With r2SCAN, we obtain for CaZn3O4 (space group Amm2) a volumetric mass density of 4.547 g/cc, an avg. NN distance r_NN of 1.985 Å, an a of 3.382 Å, a cell parameter along the b axis of 7.854 Å, a c-axis length of 8.256 Å and a ⟨d⟩ from the Ca site to its 4 NNs of 2.196 Å.
With LDA, we obtain for Cu2InGaSe4 (space group I-4) (ε_biax = -2% in the (001) plane) an E(ε) − E(0) of 4.387 meV/atom and a mean in-plane stress σ_∥ (positive = tensile) of -1.579 GPa.
Calculations on Mo2S2SeTe (space group P3m1) with r²SCAN+rVV10 yield a computed band gap of 0.48 eV.
With WC, we obtain for Mn3InC (space group Pm-3m) a magnetization M of 0.84 μB per atom.
With r2SCAN, we obtain for LaSn2NbO6 (space group P4/mmm) a V/N of 16.1 Å³ per atom.
Calculations on CdZn2S3 (space group P3m1) (in the CdZn2Se3 lattice) with HSE06@PBE yield a computed direct gap E_g,dir of 2.208 eV.
Calculations on ordered Sn0.2Si0.8C (space group P3m1) (ε_biax = -1.2% in the (0001) plane) with PET-OMat-S (machine-learned potential) yield a V/N of 11.4 Å³ per atom.
With SevenNet-l3i5 (machine-learned potential), we obtain for Ca5OTe4 (space group I4/mmm) a K_0 of 34 GPa.
Calculations on LaMg2Ge2 (space group P-3m1) with RPBE (remark: doubtful: it includes the strain energy of another functional's geometry) yield a formation energy per atom of -0.46 eV/atom.
Calculations on V3Sb2 (space group R-3m) (ε_biax = +2% in the (0001) plane) with MACE-MPA-0 (machine-learned potential) yield a V/N of 18.2 Å³ per atom.
With GW (G0W0@PBE), we obtain for TiSiO4 (space group Cmmm) a computed band gap of 2.70 eV.
Calculations on Fe2CoPdNi4 (space group Pmmm) with PET-OMat-S (machine-learned potential) yield a formation energy per atom of -0.05 eV/atom.